DFT results

Within EV93, the Co_B defect in cubic boron monoarsenide (F-43m, #216) (1 in every 27 substituted) is found to have a net magnetic moment of the simulation cell (spin only) of 1.998 Bohr magnetons and a largest single-site spin moment (m_max) of 1.355 Bohr magnetons.
The Ba_K defect in KBrF4 (potassium tetrafluoridobromate(III)) (I4/mcm, #140) (1 in every 4 substituted) was studied in PBEsol, where its net magnetic moment of the simulation cell (spin only) equals 1 Bohr magnetons and its largest single-site spin moment (m_max) equals 0.177 Bohr magnetons.
The Rh_Co defect in silver cobalt fluoride (AgCoF4) (P2/m, #10) (1 in every 4 substituted) was studied in vdW-DF-cx (remark: doubtful: the moment doesn't fit the electron count, so bands are partly filled on this k-mesh), where its net magnetic moment of the simulation cell (spin only) equals 4.169 Bohr magnetons and its largest single-site spin moment (m_max) equals 2.931 Bohr magnetons.
Within r2SCAN, Ge substituting for As in Ba2Ca2As2O (I4/mmm) (1 in 10) is found to have a net magnetic moment of the simulation cell (spin only) of 1 Bohr magnetons and a largest single-site spin moment (m_max) of 0.430 Bohr magnetons.
Within PBEsol, the Ba_Rb defect in Rb-K-Bi compound RbK2Bi (Fm-3m, #225) (1 in every 8 substituted) (remark: doubtful: the moment doesn't fit the electron count, so bands are partly filled on this k-mesh) is found to have a net magnetic moment of the simulation cell (spin only) of 0.750 Bohr magnetons and a largest single-site spin moment (m_max) of 0.092 Bohr magnetons.
Within LDA, the S_I defect in AlSeI (C2/m, #12) (1 in every 12 substituted) (remark: doubtful) is found to have a net magnetic moment of the simulation cell (spin only) of 0.279 Bohr magnetons and a largest single-site spin moment (m_max) of 0.086 Bohr magnetons.
Within LMBJ, the Ga_Zn defect in ZnSiO3 (zinc metasilicate) (R3m, #160) (1 in every 7 substituted) is found to have a net magnetic moment of the simulation cell (spin only) of 1 Bohr magnetons and a largest single-site spin moment (m_max) of 0.043 Bohr magnetons.
Within LDA, the I_Se defect (next to 1 As and 1 Se) in As2Se5 (diarsenic pentaselenide) (Fdd2, #43) (1 in every 20 substituted) (remark: doubtful) is found to have a net magnetic moment of the simulation cell (spin only) of 0.500 Bohr magnetons and a largest single-site spin moment (m_max) of 0.223 Bohr magnetons.
The Se_S defect (4-fold site) in barium cobalt sulfide (BaCo2S3) (Cmcm, #63) (1 in every 12 substituted) was studied in HSE03, where its net magnetic moment of the simulation cell (spin only) equals 23.95 Bohr magnetons and its largest single-site spin moment (m_max) equals 2.459 Bohr magnetons.
Within MGGAC, Fe substituting for Mn in FrMnF3 (Pm-3m) (1 in 6) is found to have a net magnetic moment of the simulation cell (spin only) of 0.971 Bohr magnetons and a largest single-site spin moment (m_max) of 4.645 Bohr magnetons.
Within mBEEF, W substituting for Ca in cubic CaSiO3 perovskite (Pm-3m) (1 in 8) is found to have a net magnetic moment of the simulation cell (spin only) of 4 Bohr magnetons and a largest single-site spin moment (m_max) of 3.192 Bohr magnetons.
The Al_Pb defect (8-fold site) in ordered Cs1.5Rb0.5CdPb (Pm, #6) (1 in every 8 substituted) was studied in TM, where its net magnetic moment of the simulation cell (spin only) equals 1 Bohr magnetons and its largest single-site spin moment (m_max) equals 0.064 Bohr magnetons.
The Al_W defect in wolframite-type nickel tungsten oxide (doped with 25% aluminum) was studied in LDA+U (remark: not the ground state), where its net magnetic moment of the simulation cell (spin only) equals 5 Bohr magnetons and its largest single-site spin moment (m_max) equals 1.716 Bohr magnetons.
Li substituting for Si (site 1 of 2) in SiO2 (P212121) (1 in 8) was studied in PBEsol+SOC, where its net magnetic moment of the simulation cell (spin only) equals 3 Bohr magnetons, its largest single-site spin moment (m_max) equals 0.562 Bohr magnetons and its maximum on-site orbital magnetic moment (absolute value) equals 0.005 Bohr magnetons.
The Sb_S defect (site 2 of 2) in ordered SnS1.5Se0.5 (C2, #5) (1 in every 18 substituted) was studied in PBEsol, where its net magnetic moment of the simulation cell (spin only) equals 1 Bohr magnetons and its largest single-site spin moment (m_max) equals 0.280 Bohr magnetons.
Within r2SCAN, P substituting for O (next to 1 Mn and 2 Ti) in TiMnO4 (P21/c) (1 in 24) is found to have a net magnetic moment of the simulation cell (spin only) of 1 Bohr magnetons and a largest single-site spin moment (m_max) of 3.367 Bohr magnetons.